Calculated properties

| formula | space group | method | theoretical band gap by G0W0, before the exciton [eV] |
|---|---|---|---|
| Y2P4O13 | C222_1, #20 | G₀W₀@r2SCAN, before the exciton | 9.06 |
| ordered Mg0.8Zn0.2O | C2/m, #12 | G₀W₀@r2SCAN, before the exciton | 6.48 |
| BaIn4Te7 | Pmn2_1, #31 | G₀W₀@r2SCAN, before the exciton | 2.27 |
| orthorhombic yttrium orthoaluminate | - | G₀W₀@r2SCAN, before the exciton | 8.37 |
| ordered Hf0.75Zr0.25O2 | P1, #1 | G₀W₀@r2SCAN, before the exciton | 6.23 |
| KLiTiF6 | P312 | G₀W₀@r2SCAN, before the exciton | 9.97 |
| C16H12N2ClF | P-1 | G₀W₀@r2SCAN, before the exciton | 4.09 |
| Li2PdP2O7 | Imma | G₀W₀@r2SCAN, before the exciton | 4.02 |
| AuGaI4 | P2/c, #13 | G₀W₀@r2SCAN, before the exciton | 3.40 |
| LiSnSe2 | Cm, #8 | G₀W₀@r2SCAN, before the exciton | 2.42 |
| Hf3SnO8 | P2, #3 | G₀W₀@r2SCAN, before the exciton | 6.05 |
| BaSr2(PO4)2 | R-3m, #166 | G₀W₀@r2SCAN, before the exciton | 8.59 |
| Al4SnO8 | C2/m, #12 | G₀W₀@r2SCAN, before the exciton | 6.71 |
| SrWN3 | P1, #1 | G₀W₀@r2SCAN, before the exciton | 1.99 |